{"formula": "trigonal Co2AlSi2", "sg": "P-3m1", "case": "Al-site Cd (CdAl), 1 in 9", "xc": "optB88-vdW", "remark": "doubtful: it includes the strain energy of another functional's geometry", "substitutional energy [eV]": 2.46}
{"formula": "tetragonal Ru2Al3", "sg": "I4/mmm", "case": "Ru-site Sb (SbRu), 1 in 10", "xc": "SCAN", "remark": "doubtful: it includes the strain energy of another functional's geometry", "substitutional energy [eV]": 3.80}